clean Pt(111), MoCl5 adsorbed on a full inhibitor layer of (dimethylamino)trimethylsilane (bound by SiMe3(NMe2) → SiC5H14N* + ½ H2; 1.8 per nm²), less one molecule per cell,, 10 Pa gas pressure, 1.67 nm² cell
functional: transition-state theory on r2SCAN+rVV10
remark: not checked against measurements; with estimated vibrations
base-10 logarithm of the equilibrium fractional coverage of the intact adsorbate at 400 °C, without reactions: 0.0

bare Ru(0001), bis(cyclopentadienyl)ruthenium adsorbed on a full inhibitor layer of 3-hexyne (bound by hexyne → C6H9* + ½ H2; 3.2 per nm²), 1.57 nm² cell, gas at 10 Pa
functional: transition-state theory on r2SCAN+rVV10
remark: not checked against measurements; with estimated vibrations
base-10 logarithm of the equilibrium fractional coverage of the intact adsorbate at 250 °C, without reactions: -6.7

amorphous Al2O3 with 7.2 OH per nm², Mo(CO)6 adsorbed on a full inhibitor layer of butyltrihydroxysilane (bound by Si(nBu)(OH)3 + OH* → SiC4H11O3* + H2O; 3.6 per nm²), less one molecule per cell,, 1.11 nm² cell, gas at 10 Pa
functional: transition-state theory on HSE06-D3(BJ)//r2SCAN+rVV10
remark: not checked against measurements; one patch of a glass that a learned potential made; the reference layer relaxed to a lower form; the slab has a lower form; with estimated vibrations
base-10 logarithm of the equilibrium fractional coverage of the intact adsorbate at 250 °C, without reactions: -5.9

native oxide of molybdenum, modeled as amorphous MoO3 with 4.1 OH per nm², tetrakis(tert-butoxo)hafnium adsorbed, 10 Pa gas pressure, 1.46 nm² cell
functional: transition-state theory on r2SCAN+rVV10
remark: not checked against measurements; one patch of a glass that a learned potential made
base-10 logarithm of the equilibrium fractional coverage of the intact adsorbate at 250 °C, without reactions: -6.1

clean TiN(100) surface, MoO2Cl2 adsorbed on a full inhibitor layer of benzenethiol (bound by PhSH → C6H5S* + ½ H2; 2.8 per nm²), less one molecule per cell,, 10 Pa gas pressure, 1.78 nm² cell
functional: transition-state theory on rev-vdW-DF2//r2SCAN+rVV10
remark: not checked against measurements; its electronic state is in doubt; with estimated vibrations
base-10 logarithm of the equilibrium fractional coverage of the intact adsorbate at 400 °C, without reactions: 0.0

amorphous Si2N2O slab bearing NH2 (1.7 nm⁻²), OH (3.4 nm⁻²) and NH (3.4 nm⁻²), tricarbonyl(trimethylenemethane)ruthenium adsorbed, 10 Pa gas pressure, 1.18 nm² cell
functional: transition-state theory on optB88-vdW//r2SCAN+rVV10
remark: not checked against measurements; one patch of a glass that a learned potential made; the slab has a lower form
base-10 logarithm of the equilibrium fractional coverage of the intact adsorbate at 250 °C, without reactions: -5.8

a-SiO2 with an OH site density of 4.1 sites/nm², tetrakis(dimethylamido)titanium adsorbed on a full inhibitor layer of acetic acid (bound by AcOH + OH* → C2H3O2* + H2O; 3.4 per nm²), less one molecule per cell,, 10 Pa gas pressure, 1.45 nm² cell
functional: transition-state theory on optB88-vdW//r2SCAN+rVV10
remark: not checked against measurements; one patch of a glass that a learned potential made; the slab has a lower form; with estimated vibrations
base-10 logarithm of the equilibrium fractional coverage of the intact adsorbate at 250 °C, without reactions: -5.3

clean Cu(111), tricarbonyl(1,3-cyclohexadiene)ruthenium adsorbed, 10 Pa gas pressure, 0.88 nm² cell
functional: transition-state theory on rev-vdW-DF2//r2SCAN+rVV10
remark: this method missed its lab check on desorption; a lower, reacted state exists
base-10 logarithm of the equilibrium fractional coverage of the intact adsorbate at 250 °C, without reactions: -9.1